DFT results

compound & symmetry & theory & result \\
\hline
CoPt2 & Immm & r²SCAN & saturation magnetization 0.76 T; DOS spin polarization at EF -29 % \\
NiNb4S8 & P63/mmc & r²SCAN & saturation magnetization 0.085 T; DOS spin polarization at EF 7 % \\
Fe2PtCu & P4/mmm & r²SCAN & saturation magnetization 1.47 T; DOS spin polarization at EF -62 % \\
Ti3NbCo2 & P4/mmm & r²SCAN & saturation magnetization 0.23 T; DOS spin polarization at EF 6 % \\
Cu2Mn3Sn(PO4)6 & P1 & r2SCAN+U & saturation magnetization 0.081 T \\
ZrCoNiIn & F-43m & r²SCAN & saturation magnetization 0.37 T; DOS spin polarization at EF 68 % \\
La2AuGe & P21/m & r²SCAN & saturation magnetization 0.060 T; DOS spin polarization at EF 20 % \\
CrAsO4 & Imma & r2SCAN+U & saturation magnetization 0.15 T \\
Na2CoH2F8 & C2/m & r2SCAN+U & saturation magnetization 0.085 T \\
Mo3Ni & Cmmm & r²SCAN & saturation magnetization 0.015 T; DOS spin polarization at EF -3 % \\
U(BH4)4 & Cmcm & r2SCAN+rVV10 & saturation magnetization 0.13 T \\
FePd4Pt3 & Pmmn & r²SCAN & saturation magnetization 0.55 T; DOS spin polarization at EF -30 % \\
Li3NpAs2 & P-3m1 & r²SCAN & saturation magnetization 0.43 T; DOS spin polarization at EF 100 % \\
BaCoRuO5 & P-1 & r2SCAN+U & saturation magnetization 0.11 T \\
ScHf2Al2 & P4/mbm & r²SCAN & saturation magnetization 0.053 T; DOS spin polarization at EF 6 % \\
Rb2UBr5F & Cm & r2SCAN+U & saturation magnetization 0.072 T \\
Tl2GaPuBr6 & P21/c & r2SCAN+U & saturation magnetization 0.16 T \\
FeIrSi & Pnma & r²SCAN & saturation magnetization 0.85 T; DOS spin polarization at EF -55 % \\
Y6FeAl2 & P-62m & r²SCAN & saturation magnetization 0.060 T; DOS spin polarization at EF 26 % \\
FrNpSe3 & Pm-3m & r2SCAN+rVV10 & saturation magnetization 0.14 T; DOS spin polarization at EF 100 % \\
Sr3Nb2MoO9 & P-3m1 & r2SCAN+U & saturation magnetization 0.12 T; DOS spin polarization at EF -100 % \\
C12H8Br2CoN4 & Pnnm & r2SCAN+rVV10 & saturation magnetization 0.10 T \\
Rb3NpCl7 & Cm & r2SCAN+rVV10 & saturation magnetization 0.096 T \\
Zr2TiAl3 & P63/mmc & r²SCAN & saturation magnetization 0.088 T; DOS spin polarization at EF 31 % \\
Sc9Mg3O2 & P-3m1 & r²SCAN & saturation magnetization 0.024 T; DOS spin polarization at EF 12 % \\
FeV5O12 & P1 & r2SCAN+U & saturation magnetization 0.34 T \\
MnTeSe4 & C2/m & r2SCAN+rVV10 & saturation magnetization 0.24 T; DOS spin polarization at EF 87 % \\
Cs2KF4 & I4/mmm & r²SCAN & saturation magnetization 0.067 T; DOS spin polarization at EF -100 % \\
LaRh2AsP & P4/nmm & r²SCAN & saturation magnetization 0.052 T; DOS spin polarization at EF 16 % \\
Y5Rh2In & I4/mcm & r²SCAN & saturation magnetization 0.035 T; DOS spin polarization at EF 3 % \\
Ti3Co5 & Cmmm & r²SCAN & saturation magnetization 0.59 T; DOS spin polarization at EF 54 % \\
Tl3CrSb2Te6 & C2/m & r2SCAN+rVV10 & saturation magnetization 0.092 T; DOS spin polarization at EF 54 % \\